Simulation summary

Task: estimate the HSE06 result for cesium fluorosilicate (Fm-3m, No. 225).
Answer: calculated direct band gap 9.33 eV

Q: What does HSE06 give for Ca5Si2N6 (C2/m, No. 12)?
A: The calculated direct band gap is 3.76 eV.

Task: estimate the HSE06 result for barium oxychloride (P63mc, No. 186).
Answer: calculated direct band gap 6.02 eV

In experiments on MgSe (F-43m), the band gap is 4.05 eV (zinc blende, 300 K).
Q: What does HSE06 give for zinc blende magnesium selenide?
A: The calculated direct band gap is 3.67 eV and the calculated band gap including spin-orbit coupling is 3.53 eV.

Task: estimate the HSE06 result for Sr3Cu2Fe2O5S2 (I4/mmm, No. 139).
Answer: calculated direct band gap 2.32 eV

Task: estimate the HSE06 result for silicon monoselenide (Pnma, No. 62).
Answer: calculated direct band gap 0.79 eV and calculated band gap including spin-orbit coupling 0.47 eV

Task: estimate the HSE06 result for Na6CeO5 (I4mm, No. 107).
Answer: calculated direct band gap 4.08 eV and calculated band gap including spin-orbit coupling 4.03 eV

Q: What does HSE06 give for Ca2NBr (R-3m)?
A: The calculated direct band gap is 3.55 eV.

Q: What does HSE06 give for AgZn2InSe4 (I-42m, No. 121)?
A: The calculated direct band gap is 1.53 eV.

Q: What does HSE06 give for K2NaAlAs2 (Ibam, No. 72)?
A: The calculated direct band gap is 2.17 eV.

Task: estimate the r2SCAN result for Mg2ScSbO6 (R3).
Answer: calculated direct band gap 4.31 eV

Task: estimate the HSE06 result for Gd3ScO6 (Ia-3, No. 206).
Answer: calculated direct band gap 4.92 eV and calculated band gap including spin-orbit coupling 4.87 eV

Q: What does HSE06 give for double perovskite barium magnesium tungstate?
A: The calculated direct band gap is 4.39 eV and the calculated band gap including spin-orbit coupling is 4.32 eV.

Task: estimate the HSE06 result for CuAlTeS (Cc, No. 9).
Answer: calculated direct band gap 2.49 eV

Q: What does HSE06 give for KMnI3 (P21/c, No. 14)?
A: The calculated direct band gap is 4.59 eV, the calculated band gap including spin-orbit coupling is 4.44 eV, the D_calc is 3.21 g/cm^3 and the energy relative to the most stable decomposition products is 12 meV per atom.

Q: What does HSE06 give for AgIn3Sb2Te2 (P-4m2, No. 115)?
A: The calculated direct band gap is 0.39 eV.